First-principles data

According to PET-OMAD-S (machine-learned potential), Cd3HgSe4 (space group I-42m) has a wavenumber of the lowest-lying optical phonon at the Brillouin zone centre (negative if imaginary) of 32.27 1/cm.
At the PET-OMat-S (machine-learned potential) level, La$_{3}$AuGa$_{2}$ (space group P4/mmm) (-2.25% isotropic strain within the (001) plane) shows a wavenumber of the lowest-lying optical phonon at the Brillouin zone centre (negative if imaginary) of 49.30 1/cm.
At the HSE06 level, Ni$_{5}$GeAl (space group P4/mmm) (remark: doubtful: it relaxed to a cell whose proportions differ from the given one's by over 8%) shows a wavenumber of the lowest-lying optical phonon at the Brillouin zone centre (negative if imaginary) of 95.71 1/cm.
At the HSE06 level, YScGa$_{2}$N$_{4}$ (space group P4/mmm) shows a wavenumber of the lowest-lying optical phonon at the Brillouin zone centre (negative if imaginary) of -214.9 1/cm.
According to LDA, CsGaH$_{4}$ (space group F$\bar{4}$3m) has a wavenumber of the lowest-lying optical phonon at the Brillouin zone centre (negative if imaginary) of 90.16 1/cm, an average high-frequency dielectric constant of 3.050, an isotropically averaged refractive index n(λ → ∞) of 1.746 and an optical anisotropy Δn (n$_{e}$ − n$_{o}$) of 0.000.
At the r²SCAN level, Hf2CrN (space group Immm) (on the lattice of Hf2TiN) shows a wavenumber of the lowest-lying optical phonon at the Brillouin zone centre (negative if imaginary) of 121.7 1/cm.
At the PBEsol level, SrBi2ZrO6 (space group R3) (at 4 GPa) shows a wavenumber of the lowest-lying optical phonon at the Brillouin zone centre (negative if imaginary) of 92.33 1/cm, an average high-frequency dielectric constant of 5.854, an isotropically averaged refractive index n(λ → ∞) of 2.420 and an optical anisotropy Δn (n$_{e}$ − n$_{o}$) of -0.102.
At the Stillinger-Weber (force field) level, Zn$_{8}$SeTe$_{7}$ (space group P$\bar{4}$m2) shows a wavenumber of the lowest-lying optical phonon at the Brillouin zone centre (negative if imaginary) of 57.80 1/cm.
According to r²SCAN, Ga$_{4}$SbAs$_{3}$ (space group P$\bar{4}$3m) has a wavenumber of the lowest-lying optical phonon at the Brillouin zone centre (negative if imaginary) of 75.51 1/cm, a Tr(κ$_{L}$)/3 at 300 K of 27.25 W/m·K and a mean phonon thermal conductivity κ$_{ph}$ at 300 K, excluding phonon-isotope scattering of 27.79 W/m·K.
At the PET-OMat-S+D3(BJ) (machine-learned potential) level, As$_{2}$S$_{3}$ (space group Pnma) (using the Sb$_{2}$S$_{3}$ cell parameters) shows a wavenumber of the lowest-lying optical phonon at the Brillouin zone centre (negative if imaginary) of -72.44 1/cm.
According to Stillinger-Weber (force field), Cd$_{2}$HgZnSe$_{3}$S (space group Pmm2) (+1.2% isotropic strain within the (001) plane) has a wavenumber of the lowest-lying optical phonon at the Brillouin zone centre (negative if imaginary) of 63.35 1/cm.
At the r²SCAN level, epsilon-FeSi shows a wavenumber of the lowest-lying optical phonon at the Brillouin zone centre (negative if imaginary) of 231.9 1/cm, a Tr(κ$_{L}$)/3 at 300 K of 27.61 W/m·K and a mean phonon thermal conductivity κ$_{ph}$ at 300 K, excluding phonon-isotope scattering of 28.41 W/m·K. As measured, FeSi (P213) has a thermal conductivity of 10.13 W/(m K) (293 K).
At the HSE06 level, Cs$_{2}$TeO$_{4}$ (space group I4/mmm) shows a wavenumber of the lowest-lying optical phonon at the Brillouin zone centre (negative if imaginary) of 71.13 1/cm.
At the PBEsol level, Ti$_{2}$As (space group P4/nmm) shows a wavenumber of the lowest-lying optical phonon at the Brillouin zone centre (negative if imaginary) of 105.7 1/cm.
According to PET-MAD-S 1.6 (machine-learned potential), Nb$_{4}$TaMo$_{3}$ (space group P4/mmm) has a wavenumber of the lowest-lying optical phonon at the Brillouin zone centre (negative if imaginary) of 56.41 1/cm.
At the r²SCAN level, SnPb$_{5}$Se$_{6}$ (space group P$\bar{3}$1m) shows a wavenumber of the lowest-lying optical phonon at the Brillouin zone centre (negative if imaginary) of -65.61 1/cm.
At the HSE12 level, TaNb$_{2}$Cr$_{2}$Mo (space group Cmmm) shows a wavenumber of the lowest-lying optical phonon at the Brillouin zone centre (negative if imaginary) of 74.63 1/cm.
At the r²SCAN level, Ba$_{2}$CN$_{2}$BrI (space group Cm) shows a wavenumber of the lowest-lying optical phonon at the Brillouin zone centre (negative if imaginary) of 48.48 1/cm, an average high-frequency dielectric constant of 3.276 and an isotropically averaged refractive index n(λ → ∞) of 1.810.
According to GFN1-xTB (tight binding), TiV3C4 (space group Pmm2) has a wavenumber of the lowest-lying optical phonon at the Brillouin zone centre (negative if imaginary) of 86.24 1/cm.
At the LDA level, AgInAt$_{4}$ (space group I$\bar{4}$) shows a wavenumber of the lowest-lying optical phonon at the Brillouin zone centre (negative if imaginary) of 22.04 1/cm.
According to r²SCAN, La2Rh4NiPdB2 (space group I4/mmm) (-3% uniaxial strain along [001]) has a wavenumber of the lowest-lying optical phonon at the Brillouin zone centre (negative if imaginary) of 32.84 1/cm.
According to PET-MAD-S 1.6 (machine-learned potential), Mg$_{2}$HgZnS$_{4}$ (space group R3m) has a wavenumber of the lowest-lying optical phonon at the Brillouin zone centre (negative if imaginary) of 28.20 1/cm, a Tr(κ$_{L}$)/3 at 300 K of 3.999 W/m·K, a phonon thermal conductivity perpendicular to the c-axis at 300 K of 5.489 W/m·K, a κ$_{L}$ along the c axis at 300 K of 1.021 W/m·K and a mean phonon thermal conductivity κ$_{ph}$ at 300 K, excluding phonon-isotope scattering of 4.121 W/m·K.
According to HSE06, Ba$_{2}$RuRhSn$_{2}$ (space group P$\bar{4}$m2) (using the Ba$_{2}$RuRhGe$_{2}$ cell parameters) (remark: doubtful: it relaxed to a cell whose proportions differ from the given one's by over 8%) has a wavenumber of the lowest-lying optical phonon at the Brillouin zone centre (negative if imaginary) of 49.82 1/cm.
According to EDIP (force field), hexagonal diamond Si (-1.5% isotropic strain within the (0001) plane) has a wavenumber of the lowest-lying optical phonon at the Brillouin zone centre (negative if imaginary) of 188.7 1/cm.